Simulation summary

Task: estimate the PBE result for wurtz-stannite AgCd2GaS4.
Answer: magnetic moment 0.0 μ_B/atom

Q: What does r²SCAN give for cubic Laves phase SrRh2?
A: The magnetic moment is 0.2 μ_B/atom.

Task: estimate the HSE06 result for Li3SbS4 (space group I-42m).
Answer: magnetic moment 0.0 μ_B/atom

Q: What does r²SCAN give for Ca2CoNiSi6 (space group Amm2) (remark: the magnetic order is undecided)?
A: The magnetic moment is 0.0 μ_B/atom.

Q: What does r²SCAN+rVV10 give for AlP3O9 (space group I-42d)?
A: The magnetic moment is 0.0 μ_B/atom.

Q: What does r²SCAN give for CsGaO2 (space group Fd-3m)?
A: The magnetic moment is 0.0 μ_B/atom.

Task: estimate the r²SCAN result for VMn2As (space group Fm-3m).
Answer: magnetic moment 1.1 μ_B/atom

Q: What does r²SCAN+rVV10 give for Mg3NiS4 (space group Pm-3m)?
A: The magnetic moment is 0.0 μ_B/atom.

Task: estimate the PBE result for Pb4O3Br2 (space group P4_2/mcm).
Answer: magnetic moment 0.0 μ_B/atom

Q: What does r²SCAN give for Cs2NiSbAs (space group Amm2)?
A: The magnetic moment is 0.0 μ_B/atom.

Q: What does r²SCAN+rVV10 give for Ba10N5BrCl4 (space group R-3m)?
A: The magnetic moment is 0.0 μ_B/atom.

Task: estimate the r²SCAN+U result for CsVF4 (space group P4/mbm) (remark: the magnetic order is undecided).
Answer: magnetic moment 0.3 μ_B/atom